{"formula": "FeRh6Ir5", "sg": "Immm", "xc": "r2SCAN meta-GGA", "calculated band gap [eV]": 0.00}
{"formula": "triclinic C16H18O6", "sg": "P-1, #2", "xc": "HSE06 hybrid DFT", "calculated band gap [eV]": 3.07}
{"formula": "monoclinic Sr3CaCu2O6", "sg": "Cm, #8", "xc": "r²SCAN+U", "calculated band gap [eV]": 1.66}
{"formula": "monoclinic Cs2Sc2US6", "sg": "C2/m, #12", "xc": "HSE06 hybrid DFT", "calculated band gap [eV]": 2.48}
{"formula": "tetragonal Ca2AlO3Cl", "sg": "P4/nmm, #129", "xc": "HSE06 hybrid DFT", "calculated band gap [eV]": 5.67}
{"formula": "monoclinic MnGeSe4", "sg": "P2/m, #10", "xc": "HSE06 hybrid DFT", "calculated band gap [eV]": 0.00}
{"formula": "AgGaO(SeO4)", "sg": "C2/c", "xc": "HSE06 hybrid DFT", "calculated band gap [eV]": 2.51}
{"formula": "Sr2HoSbO6", "sg": "P21/c", "xc": "HSE06 hybrid DFT", "remark": "4f levels left out", "calculated band gap [eV]": 5.71}
{"formula": "LaRhPdSn", "sg": "P-6m2", "xc": "HSE06 hybrid DFT", "calculated band gap [eV]": 0.00}
{"formula": "SrCaRu2O8", "sg": "P-3m1", "xc": "HSE06 hybrid DFT", "calculated band gap [eV]": 2.51}
{"formula": "monoclinic C2H10GaN", "sg": "C2/c, #15", "xc": "HSE06 hybrid DFT", "calculated band gap [eV]": 6.43}
{"formula": "LaAgSe2", "sg": "P212121", "xc": "r²SCAN+rVV10", "calculated band gap [eV]": 1.96}
{"formula": "rhombohedral KBrO3", "sg": "R3m, #160", "xc": "HSE06 hybrid DFT", "calculated band gap [eV]": 5.20}
{"formula": "triclinic C14H12N6S2", "sg": "P-1, #2", "xc": "r²SCAN+rVV10", "calculated band gap [eV]": 2.47}
{"formula": "tetragonal Pt4AgAu4", "sg": "I4/mmm, #139", "xc": "r2SCAN meta-GGA", "calculated band gap [eV]": 0.00}
{"formula": "tetragonal MnNi9Sb2", "sg": "P4/mmm, #123", "xc": "r2SCAN meta-GGA", "calculated band gap [eV]": 0.00}